{"formula": "Rb3TeF", "sg": "Pm-3m", "case": "+3% biaxial strain parallel to (001)", "xc": "PET-OMAD-S (machine-learned potential)", "energy relative to the unstrained cell [meV/atom]": 7.109, "mean in-plane stress, positive in tension [GPa]": 1.184}
{"formula": "kesterite ZnAg2SiS4", "case": "uniaxial [110] strain of +1.6%, laterally clamped", "xc": "r2SCAN+D3(BJ)-ATM", "energy relative to the unstrained cell [meV/atom]": 1.729, "uniaxial stress, positive in tension [GPa]": 1.675}
{"formula": "γ-TaNO", "case": "+2.4% biaxial strain parallel to (100)", "xc": "DFT (r2SCAN)", "energy relative to the unstrained cell [meV/atom]": 17.64, "mean in-plane stress, positive in tension [GPa]": 8.673}
{"formula": "Ag2Au3", "sg": "C2/m", "case": "+2.4% biaxial strain parallel to (001)", "xc": "DFT-PBEsol", "remark": "doubtful", "energy relative to the unstrained cell [meV/atom]": 6.787}
{"formula": "tetragonal barium tungstate", "case": "[110]–[001] shear strain: +1.2%", "xc": "PET-OMat-S (machine-learned potential)", "energy relative to the unstrained cell [meV/atom]": 0.198, "shear stress [GPa]": 0.289}
{"formula": "MoHf2", "sg": "Cmcm", "case": "uniaxial [010] strain of +2%, laterally clamped", "xc": "MACE-MPA-0 (machine-learned potential)", "energy relative to the unstrained cell [meV/atom]": 5.035, "uniaxial stress, positive in tension [GPa]": 4.016}
{"formula": "FrNa2AsS4", "sg": "I-42m", "case": "+2.25% biaxial strain in the (100) plane, other dimensions held", "xc": "DFT-PBEsol", "energy relative to the unstrained cell [meV/atom]": 4.201, "mean in-plane stress, positive in tension [GPa]": 1.006}
{"formula": "Pt2Cu3", "sg": "R-3m", "case": "-1.2% biaxial strain in the (0001) plane", "xc": "SevenNet-l3i5 (machine-learned potential)", "energy relative to the unstrained cell [meV/atom]": 4.635, "mean in-plane stress, positive in tension [GPa]": -4.670}
{"formula": "Cd2BeTe3", "sg": "P3m1", "case": "+2.4% biaxial strain parallel to (0001)", "xc": "SevenNet-0+D3(BJ) (machine-learned potential)", "energy relative to the unstrained cell [meV/atom]": 7.323, "mean in-plane stress, positive in tension [GPa]": 1.622}
{"formula": "Al3InP2Sb2", "sg": "Cm", "case": "+2% biaxial strain parallel to (001)", "xc": "DFT-PBEsol", "energy relative to the unstrained cell [meV/atom]": 6.709, "mean in-plane stress, positive in tension [GPa]": 2.065}
{"formula": "tantala (Ta2O5)", "sg": "Cmmm", "case": "[100]–[010] shear strain: +3.6%", "xc": "DFT (r2SCAN)", "energy relative to the unstrained cell [meV/atom]": 0.877, "shear stress [GPa]": 0.575}
{"formula": "TiSiC2", "sg": "P3m1", "case": "uniaxial [0001] strain of -3%, laterally clamped", "xc": "DFT (r2SCAN)", "energy relative to the unstrained cell [meV/atom]": 7.843, "uniaxial stress, positive in tension [GPa]": -6.965}
{"formula": "1T-SnSe2", "sg": "P-3m1", "case": "+3% shear strain between [11-20] and [1-100]", "xc": "optB88-vdW", "energy relative to the unstrained cell [meV/atom]": 2.604, "shear stress [GPa]": 1.017}
{"formula": "ordered AlP0.4As0.6", "sg": "I-4m2", "case": "+1% biaxial strain parallel to (110)", "xc": "GFN1-xTB (tight binding)", "energy relative to the unstrained cell [meV/atom]": 1.141, "mean in-plane stress, positive in tension [GPa]": 0.832}
{"formula": "Mo3S3Se2Te", "sg": "Cm", "case": "+0.75% biaxial strain parallel to (001)", "xc": "rVV10", "energy relative to the unstrained cell [meV/atom]": 1.448, "mean in-plane stress, positive in tension [GPa]": 1.475}
{"formula": "epsilon-FeSi", "sg": "P213", "case": "+1% biaxial strain in the (001) plane", "xc": "DFT (r2SCAN)", "energy relative to the unstrained cell [meV/atom]": 3.124, "mean in-plane stress, positive in tension [GPa]": 4.732}
{"formula": "GeTe2", "sg": "Pbcn", "case": "+4.5% shear strain between [100] and [001]", "xc": "vdW-DF3-opt2", "energy relative to the unstrained cell [meV/atom]": 4.081, "shear stress [GPa]": 0.943}
{"formula": "gold(I) sulfide (Au2S)", "sg": "Pn-3m", "case": "uniaxial strain ε = +0.8% along [111]", "xc": "DFT-PBEsol", "energy relative to the unstrained cell [meV/atom]": 0.055, "uniaxial stress, positive in tension [GPa]": 0.086}
{"formula": "In2Al2PAsSb2", "sg": "Cm", "case": "uniaxial strain ε = -1% along [100]", "xc": "DFT-PBEsol", "energy relative to the unstrained cell [meV/atom]": 0.783, "uniaxial stress, positive in tension [GPa]": -0.904}
{"formula": "Al3InPSb3", "sg": "R3m", "case": "uniaxial strain ε = -2% along [11-20]", "xc": "PET-OMAD-S+D3(BJ) (machine-learned potential)", "energy relative to the unstrained cell [meV/atom]": 2.596, "uniaxial stress, positive in tension [GPa]": -1.545}
{"formula": "Ba4SiGeS4Se4", "sg": "Pm", "case": "uniaxial strain ε = -1.5% along [010]", "xc": "r2SCAN+D3(BJ)-ATM", "energy relative to the unstrained cell [meV/atom]": 1.271, "uniaxial stress, positive in tension [GPa]": -0.966}
{"formula": "Al4InP3As2", "sg": "Imm2", "case": "-3.6% biaxial strain parallel to (001)", "xc": "GFN1-xTB (tight binding)", "energy relative to the unstrained cell [meV/atom]": 17.42, "mean in-plane stress, positive in tension [GPa]": -3.657}
{"formula": "cadmium stannate (Cd2SnO4)", "sg": "Pbam", "case": "[001]–[010] shear strain: +3.6%", "xc": "DFT (r2SCAN)", "energy relative to the unstrained cell [meV/atom]": 3.044, "shear stress [GPa]": 2.127}
{"formula": "Ga2At3", "sg": "I4_1/amd", "case": "+1.5% (110) biaxial strain, out-of-plane dimension fixed", "xc": "DFT (r2SCAN)", "energy relative to the unstrained cell [meV/atom]": 2.068, "mean in-plane stress, positive in tension [GPa]": 0.553}
{"formula": "chalcopyrite copper aluminum disulfide", "sg": "I-42d", "case": "+1.5% biaxial strain parallel to (110)", "xc": "DFT-PBEsol", "energy relative to the unstrained cell [meV/atom]": 3.993, "mean in-plane stress, positive in tension [GPa]": 2.345}
{"formula": "4H-tin disulfide", "sg": "P6_3mc", "case": "-1% biaxial strain parallel to (0001)", "xc": "PET-MAD-S 1.6+D3(BJ) (machine-learned potential)", "energy relative to the unstrained cell [meV/atom]": 2.422, "mean in-plane stress, positive in tension [GPa]": -1.715}
{"formula": "AlGaIn2As3P", "sg": "Cm", "case": "+2% (001) biaxial strain, out-of-plane dimension fixed", "xc": "MACE-MPA-0+D3(BJ) (machine-learned potential)", "energy relative to the unstrained cell [meV/atom]": 9.326, "mean in-plane stress, positive in tension [GPa]": 2.868}
{"formula": "FeVSb", "sg": "F-43m", "case": "uniaxial [001] strain of +1.5%, laterally clamped", "xc": "PET-OMat-S (machine-learned potential)", "energy relative to the unstrained cell [meV/atom]": 2.967, "uniaxial stress, positive in tension [GPa]": 3.842}
{"formula": "MgRb2CsBr5", "sg": "Immm", "case": "-0.75% biaxial strain parallel to (100)", "xc": "DFT (r2SCAN)", "energy relative to the unstrained cell [meV/atom]": 0.489, "mean in-plane stress, positive in tension [GPa]": -0.288}
{"formula": "ordered In0.75Al0.25P", "sg": "R3m", "case": "[11-20]–[0001] shear strain: +0.75%", "xc": "GFN1-xTB (tight binding)", "energy relative to the unstrained cell [meV/atom]": 0.106, "shear stress [GPa]": 0.177}
{"formula": "Cs4FrHBr4", "sg": "I4/m", "case": "uniaxial strain ε = +1.5% along [100]", "xc": "DFT-PBEsol", "energy relative to the unstrained cell [meV/atom]": 0.521, "uniaxial stress, positive in tension [GPa]": 0.250}
{"formula": "Ta2Se3", "sg": "P2_1/m", "case": "+2.4% biaxial strain parallel to (100)", "xc": "MACE-MPA-0 (machine-learned potential)", "energy relative to the unstrained cell [meV/atom]": 10.68, "mean in-plane stress, positive in tension [GPa]": 3.374}